{"compound": "Mn-Cu-Al compound Mn3CuAl4", "space_group": "P4/mmm", "method": "r2SCAN", "electrons per atom (filled shells, Mn 3d)": 5.8, "band centre from the Fermi level (filled shells, Mn 3d) [eV]": -2.41, "electrons per atom (filled shells, Cu 3d)": 9.7, "band centre from the Fermi level (filled shells, Cu 3d) [eV]": -4.23, "electrons per atom (filled shells, Al 3p)": 2.5, "band centre from the Fermi level (filled shells, Al 3p) [eV]": -3.96}